(0001) surface of fluorinated α-Al₂O₃, 10.2 F atoms/nm², ligand transfer F* + SiCl3(CH3) → Cl* + SiFCl2(CH3), which hands Cl to a top Al atom (originally bonded to 2 O and 2 F), 1.37 nm² cell by RPBE//r²SCAN+rVV10 (remark: r2SCAN+rVV10 missed its lab check on barriers; a more strongly bound state lies off this path; the barrier may be largely the molecule's release from another site; the starting site has a lower form) => highest overall barrier between any state and a later state, with the desorption step counted 1.00 eV
N diffusion into the Ti(0001) surface, 1.9 N atoms/nm², from its most stable site up to 2.15 Å deep to that 2.15 to 4.3 Å deep by rev-vdW-DF2 (remark: this method missed its lab check; magnetic, but relaxed without spin) => overall electronic energy barrier (w/o ZPVE) 1.59 eV, zero-point energy correction to the barrier -0.04 eV, attempt frequency at 300 °C 1e+13 s⁻¹
bare GaP(110), etch step (*P)2(*PBr)GaBr → the surface without it + GaBr(g) (GaBr leaving; once the site has reacted with 1 Br2), 1.25 nm² cell by RPBE//r²SCAN+rVV10 (remark: not checked against measurements; a spin crossing wasn't calculated; it's only for a move to another site; the saddle may be that of another motion) => highest overall barrier between any state and a later state, with the desorption step counted 2.46 eV
α-cristobalite SiO₂(101) with a single-silanol density of 4.9 × 10^14 cm⁻², etch step (*O)2(*S)SiF + HF(g) + NH3(g) → (*O)(*S)SiF2 + *OH + NH3(g) (HF breaking the Si-O back bond, with NH3 as the proton's relay; S in place of one of the site's O neighbours), 1.63 nm² cell by ωB97M-V//r²SCAN+rVV10 (remark: r2SCAN+rVV10 missed its lab check on barriers; a better way to the gas may need less; a higher saddle may lie on the way; the saddle covers only a later part of the step) => highest overall barrier between any state and a later state, with the desorption step counted 1.57 eV
B diffusion into the Al-terminated NiAl(100) surface, 1.5 B atoms/nm², from its most stable site on the surface to that up to 2.15 Å deep by r²SCAN+rVV10 on rescaled rev-vdW-DF2 geometries (remark: not checked against measurements; the saddle leads to a state with a displaced host atom) => overall electronic energy barrier (w/o ZPVE) 2.67 eV
LaF₃(0001), ligand transfer F* + HI → I* + HF, which hands I to a top La atom (originally bonded to 9 F), 1.33 nm² cell by ωB97M-V//r²SCAN+rVV10 (remark: r2SCAN+rVV10 missed its lab check on barriers; a higher saddle may lie on the way; a lower path may exist; a more strongly bound state lies off this path; other bonds change too; the saddle may be that of another motion) => highest overall barrier between any state and a later state, with the desorption step counted 0.49 eV
LiF(100), ligand transfer F* + In(CH3)3 → CH3* + InF(CH3)2, which hands CH3 to a top Li atom (originally bonded to 5 F), 1.18 nm² cell by r²SCAN+rVV10 (remark: this method missed its lab check on barriers; a higher saddle may lie on the way; no saddle was found; the ligand ends on another atom) => highest overall barrier between any state and a later state, with the desorption step counted 3.06 eV
outward migration of fluorine at the aluminum-terminated θ-CuAl₂(001) surface, the most weakly bound atom of an adsorbed layer of 9.6 F atoms/nm² (7 per cell), with the others left on the surface, from its most stable site 2.15 to 5 Å deep to that up to 2.15 Å deep by rev-vdW-DF2 (remark: not checked against measurements; the layer reconstructs the surface, and other reconstructions may be lower; a whole plane shifted sideways, so it may depend on the slab's size; the saddle leads to a state with a displaced host atom) => overall electronic energy barrier (w/o ZPVE) 0.44 eV, zero-point energy correction to the barrier -0.01 eV
P diffusion into the Mo(111) surface, 1.9 P atoms/nm², from its most stable site on the surface to that 2.15 to 4.3 Å deep by r²SCAN+rVV10 on rescaled rev-vdW-DF2 geometries (remark: not checked against measurements; run without spin, though it may be magnetic; the saddle leads to a state with a displaced host atom) => overall electronic energy barrier (w/o ZPVE) 6.17 eV
fluorinated (110) surface of rutile TiO₂ carrying 5.2 F/nm² in terminal positions and 5.2 F/nm² in bridging positions, etch step *TiF + *O + HF(g) + H2O(g) → *TiF-F + *O-H + H2O(g) (HF splitting its H-F bond over TiF and O, with H2O as the proton's relay), 1.15 nm² cell by ωB97M-V//r²SCAN+rVV10 (remark: not checked against measurements; a better way to the gas may need less; a higher saddle may lie on the way; sensitive to the slab's thickness; the saddle covers only a later part of the step; the surface is metastable, as it has a lower form) => highest overall barrier between any state and a later state, with the desorption step counted 1.54 eV
hydroxylated monoclinic HfO₂(1̄11) surface bearing 2.3 terminal OH and 2.3 bridging OH per nm², reaction O-H* + ZnCl2 → O-ZnCl* + HCl (first ligand exchange), 1.31 nm² cell by rev-vdW-DF2//r²SCAN+rVV10 (remark: r2SCAN+rVV10 missed its lab check on barriers; the path ends above the lowest product, and the step's own rise may be far lower) => overall barrier height including desorption, max(Ej − Ei) over all states i and later states j 2.63 eV
inward diffusion of O at the Si-terminated C49-TiSi2(021) surface, axes a < c < b, the most weakly bound atom of an adsorbed layer of 4.9 O atoms/nm² (4 per cell), with the others left on the surface, from its most stable site on the surface to that up to 2.37 Å deep by RPBE on rescaled rev-vdW-DF2 geometries (remark: not checked against measurements; the real surface would probably be partly covered by its own adatoms) => overall electronic energy barrier (w/o ZPVE) 2.15 eV
outward B diffusion at NiSi₂(111) (Si-terminated), 2.0 B atoms/nm², from its most stable site up to 2.58 Å deep to that on the surface by rev-vdW-DF2 (remark: not checked against measurements; a host atom moved far off its site; metastable, as a structure with a displaced host atom lies lower; a lower route may have been missed; a lower minimum on the inner side makes the barrier from there higher; the saddle leads to a state with a displaced host atom) => overall electronic energy barrier (w/o ZPVE) 0.34 eV
inward diffusive transport of F at the mixed Co–Si termination of CoSi₂(110), 1.2 F atoms/nm², from its most stable site on the surface to that up to 2.15 Å deep by BEEF-vdW on rescaled rev-vdW-DF2 geometries (remark: not checked against measurements) => overall electronic energy barrier (w/o ZPVE) 4.34 eV
β-ZrF₄ (100) facet, ligand transfer F* + Al(C2H5)3 → C2H5* + AlF(C2H5)2, which hands C2H5 to a top Zr atom (originally bonded to 6 F), 1.54 nm² cell by HSE06-D3(BJ)//r²SCAN+rVV10 (remark: r2SCAN+rVV10 missed its lab check on barriers; a higher saddle may lie on the way; a lower path may exist; the product has a lower form) => highest overall barrier between any state and a later state, with the desorption step counted 2.35 eV
SrO-terminated tetragonal SrTiO₃(001), hydroxylated, bearing 3.3 μ2-OH between Sr pairs and 3.3 lattice OH per nm², etch step *Ti + *OH + HF(g) + NH3(g) → *Ti-F + H2O(g) + NH3(g) (HF turning OH into H2O, with NH3 as the proton's relay, with its F going to Ti), 1.21 nm² cell by rev-vdW-DF2//r²SCAN+rVV10 (remark: not checked against measurements; a better way to the gas may need less; a higher saddle may lie on the way; the saddle covers only a later part of the step; the surface is metastable, as it has a lower form) => highest overall barrier between any state and a later state, with the desorption step counted 2.34 eV
Si diffusion into the Ir(111) surface, 1.7 Si atoms/nm², from its most stable site on the surface to that 2.15 to 4.3 Å deep by RPBE on rescaled rev-vdW-DF2 geometries (remark: not checked against measurements; the saddle leads to a state with a displaced host atom) => overall electronic energy barrier (w/o ZPVE) 4.35 eV
GaF₃(011̄2) with a single extra GaF₃ formula unit, ligand transfer F* + SiCl2(CH3)2 → Cl* + SiFCl(CH3)2, which hands Cl to the added Ga atom (originally bonded to 6 F), 2.01 nm² cell by r²SCAN+rVV10 (remark: this method missed its lab check on barriers; a bond has opened before the start, over an unknown barrier; a higher saddle may lie on the way; a more strongly bound state lies off this path; includes a rearrangement after desorption; the barrier may be largely the molecule's release from another site) => highest overall barrier between any state and a later state, with the desorption step counted 1.26 eV
α-AlF₃(011̄2) at its fivefold-coordinated site, ligand transfer F* + AlCl(CH3)2 → CH3* + AlFCl(CH3), which hands CH3 to a top Al atom (originally bonded to 5 F), 1.92 nm² cell by HSE06-D3(BJ)//r²SCAN+rVV10 (remark: r2SCAN+rVV10 missed its lab check on barriers; a higher saddle may lie on the way; a lower path may exist; a more strongly bound state lies off this path; the saddle may be that of another motion) => highest overall barrier between any state and a later state, with the desorption step counted 3.01 eV
GaAs(110), with one OH on each top Ga and one H on each top As, etch step *Ga + *OH + HCl(g) + H2O(g) → *Ga-Cl + H2O(g) + H2O(g) (HCl turning OH into H2O, with H2O as the proton's relay), 1.35 nm² cell by r²SCAN+rVV10 (remark: not checked against measurements; a better way to the gas may need less; a higher saddle may lie on the way; a lower path may exist; the saddle covers only a later part of the step; the saddle may be that of another motion; the surface is metastable, as it has a lower form) => highest overall barrier between any state and a later state, with the desorption step counted 1.41 eV
inward diffusion of O at the N-terminated ε-TaN(10-11) surface, the most weakly bound atom of an adsorbed layer of 4.8 O atoms/nm² (4 per cell), with the others left on the surface, from its most stable site up to 2.15 Å deep to that 2.15 to 4.3 Å deep by RPBE on rescaled rev-vdW-DF2 geometries (remark: not checked against measurements; metastable, as a structure with another adatom moved lies lower; the saddle leads to a state with a displaced host atom) => overall electronic energy barrier (w/o ZPVE) 2.60 eV
clean bixbyite In₂O₃(111) surface, etch step *OH + *OH → *O + H2O(g) (H2O forming from OH and a neighbouring OH; once the site has reacted with 2 HCl), 1.78 nm² cell by r²SCAN+rVV10 (remark: not checked against measurements; a better way to the gas may need less; the initial surface may have a lower form) => maximum energy increase from any state to any later state along the reaction path, counting desorption 2.86 eV
monoclinic ZrO₂(1̄11) with a hydroxylated surface: terminal OH 2.3 nm⁻², bridging OH 2.3 nm⁻², H₂O 2.3 nm⁻², reaction O-H* + Zr(NMe2)4 → O-Zr(NMe2)3* + HNMe2 (first ligand exchange), 1.33 nm² cell by r²SCAN+rVV10 (remark: this method missed its lab check on barriers; a barrierless path may exist; a lower path may exist; includes a rearrangement after desorption; other bonds change too) => energetic span δE, max(Ej − Ei) with state j after state i, desorption included 0.01 eV
clean m-WO₃(001), etch step *OH + *OH → *O + H2O(g) (H2O forming from OH and a neighbouring OH; once the site has reacted with 2 HF), 1.08 nm² cell by ωB97M-V//r²SCAN+rVV10 (remark: not checked against measurements; a better way to the gas may need less; the initial surface may have a lower form) => highest overall barrier between any state and a later state, with the desorption step counted 2.25 eV